Calculated properties

gallium vanadium oxide GaV3O6 (Ia-3); r2SCAN+U; magnetic moment: 0.00 Bohr magnetons per atom